1. MgSc2Sn [P4/mmm], neutral Mg-on-Sn antisite, 32-atom cell, from the pure elements: r²SCAN energy of formation 1.76 eV
2. Br<sub>4</sub>Cl<sub>2</sub>SeTl<sub>2</sub> [I4/m, no. 87], neutral bromine on the chlorine site (Br<sub>Cl</sub>), 36-atom supercell, referenced to the pure elements: HSE06 (remark: doubtful: it includes the strain energy of another functional's geometry) energy of formation 0.25 eV
3. BaRu2BP [I4mm], neutral Ru-on-P antisite, 25-atom cell, from the pure elements: MACE-MPA-0 (machine-learned potential) energy of formation 4.43 eV
4. Cu<sub>4</sub>Mg<sub>3</sub>Zr [R-3m, no. 166], neutral magnesium monovacancy (V<sub>Mg</sub>) (8-fold site), 32-atom supercell, referenced to the pure elements: HSE06 (remark: doubtful: it includes the strain energy of another functional's geometry) energy of formation 1.83 eV
5. AuSbS2 [P-1], neutral S vacancy (3-fold site), 32-atom cell, from the pure elements: PET-OMAD-S (machine-learned potential) energy of formation 1.65 eV
6. CaCu<sub>9</sub>Sc<sub>2</sub> [C2/m, no. 12], neutral copper on the scandium site (Cu<sub>Sc</sub>), 36-atom supercell, referenced to the pure elements: HSE06 (remark: doubtful: it includes the strain energy of another functional's geometry) energy of formation 0.29 eV
7. CdGaInO<sub>4</sub> [Cm, no. 8], neutral indium monovacancy (V<sub>In</sub>) (6-fold site), 28-atom supercell, referenced to the pure elements: LDA (remark: doubtful: it includes the strain energy of another functional's geometry) energy of formation 8.08 eV
8. Rb2NaRuF6 [Fm-3m], neutral Cu interstitial, 30-atom cell, from the pure elements: LDA (remark: doubtful: it includes the strain energy of another functional's geometry) energy of formation 3.01 eV
9. Ca<sub>2</sub>H<sub>4</sub>Pd [I4/mmm, no. 139], neutral calcium monovacancy (V<sub>Ca</sub>), 35-atom supercell, referenced to the pure elements: OFR2 (remark: doubtful: it includes the strain energy of another functional's geometry) energy of formation 5.72 eV
10. As<sub>2</sub>In<sub>5</sub>N<sub>2</sub>P [Imm2, no. 44], neutral indium monovacancy (V<sub>In</sub>) (next to 3 N), 30-atom supercell, referenced to the pure elements: vdW-DF2 (remark: doubtful: it includes the strain energy of another functional's geometry) energy of formation 3.09 eV
11. MoZn3 [Pm-3m], neutral Zn vacancy, 32-atom cell, Zn-rich: r2SCAN+SOC (remark: doubtful) energy of formation 1.80 eV
12. CdPb<sub>2</sub>Te<sub>3</sub> [P-3m1, no. 164], neutral tellurium monovacancy (V<sub>Te</sub>) (next to 3 Cd and 3 Pb), 24-atom supercell, referenced to the pure elements: HSE06 (remark: doubtful: it includes the strain energy of another functional's geometry) energy of formation 2.25 eV
13. Sc8P3S4 [C2/m], neutral P vacancy (site 2 of 2), 30-atom cell, from the pure elements: MACE-MPA-0 (machine-learned potential) energy of formation 3.38 eV
14. CuMn<sub>2</sub>Rh<sub>9</sub> [P4/mmm, no. 123], neutral rhodium monovacancy (V<sub>Rh</sub>) (site 1 of 4), 48-atom supercell, referenced to the pure elements: vdW-DF2 (remark: doubtful: it includes the strain energy of another functional's geometry) energy of formation 0.45 eV
15. SrZn [Pnma], neutral Zn vacancy, 32-atom cell, Sr-rich: r²SCAN energy of formation 0.39 eV
16. cesium hydride [P6<sub>3</sub>/mmc, no. 194], neutral hydrogen monovacancy (V<sub>H</sub>), Cs-rich limit, 36-atom supercell: r²SCAN energy of formation 0.35 eV
17. CsGeIO<sub>6</sub> [P312, no. 149], neutral iodine interstitial (I<sub>i</sub>), 27-atom supercell, referenced to the pure elements: BLYP (remark: doubtful: it includes the strain energy of another functional's geometry) energy of formation 2.23 eV
18. HfN<sub>3</sub>NbTa [P3m1, no. 156], neutral niobium monovacancy (V<sub>Nb</sub>) (site 2 of 2), 48-atom supercell, referenced to the pure elements: GGA-PBEsol energy of formation 3.53 eV
19. Sc3Pt2Au [P4/mmm], neutral Sc vacancy (8-fold site), 24-atom cell, from the pure elements: TM (remark: doubtful: it includes the strain energy of another functional's geometry) energy of formation 3.19 eV
20. BrH<sub>2</sub>Lu, neutral hydrogen monovacancy (V<sub>H</sub>) (10-fold site) in a sheet, 32-atom supercell, referenced to the pure elements: MACE-MPA-0 (machine-learned potential) energy of formation 1.21 eV
21. Ba3LaFe2O9 [P-3m1], neutral Fe vacancy, 30-atom cell, from the pure elements: r²SCAN (remark: doubtful) energy of formation 8.20 eV
22. As<sub>5</sub>Ga<sub>7</sub>Sb<sub>2</sub> [P1, no. 1], neutral gallium on the antimony site (Ga<sub>Sb</sub>) (site 1 of 2), 28-atom supercell, referenced to the pure elements: GGA-PBEsol (remark: doubtful) energy of formation 1.09 eV
23. Sc<sub>3</sub>Si<sub>5</sub> [P1, no. 1], neutral silicon monovacancy (V<sub>Si</sub>) (3-fold site), Si-rich limit, 32-atom supercell: GGA-PBEsol energy of formation 1.65 eV
24. stillwellite-type strontium borophosphate, neutral oxygen monovacancy (V<sub>O</sub>) (next to 2 B), 24-atom supercell, referenced to the pure elements: HSE06 energy of formation 6.45 eV
25. zircon-type ScAsO4 [I41/amd], neutral O vacancy, 36-atom cell, from the pure elements: r²SCAN energy of formation 2.57 eV
26. NbO<sub>9</sub>Sr<sub>3</sub>Ti<sub>2</sub> [Cmmm, no. 65], neutral oxygen monovacancy (V<sub>O</sub>) (site 2 of 4), 30-atom supercell, referenced to the pure elements: r²SCAN energy of formation 6.47 eV
27. CaNiCu4 [P-6m2], neutral Ca interstitial, 36-atom cell, from the pure elements: LDA (remark: doubtful: it includes the strain energy of another functional's geometry) energy of formation 1.86 eV
28. Ge<sub>5</sub>Sn<sub>2</sub> [P1, no. 1], neutral tin monovacancy (V<sub>Sn</sub>) (site 1 of 4), Sn-rich limit, 28-atom supercell: GGA-PBEsol energy of formation 1.88 eV
29. Mg<sub>2</sub>S<sub>4</sub>SeZn<sub>3</sub> [Cm, no. 8], neutral sulfur monovacancy (V<sub>S</sub>) (site 2 of 4), 30-atom supercell, referenced to the pure elements: vdW-DF-cx (remark: doubtful: it includes the strain energy of another functional's geometry) energy of formation 4.07 eV
30. GeNi<sub>3</sub>PdSi<sub>3</sub> [R3, no. 146], neutral nickel monovacancy (V<sub>Ni</sub>), 32-atom supercell, referenced to the pure elements: HSE06 (remark: doubtful: it includes the strain energy of another functional's geometry) energy of formation 0.83 eV
31. AuInSb [P3m1, no. 156], neutral gold monovacancy (V<sub>Au</sub>), 27-atom supercell, referenced to the pure elements: SevenNet-l3i5 (machine-learned potential) (remark: doubtful: it relaxed to a cell whose proportions differ from the given one's by over 8%) energy of formation 0.67 eV
32. LiSrCrF6 [P312], neutral F interstitial, 27-atom cell, from the pure elements: GGA-PBEsol energy of formation -0.98 eV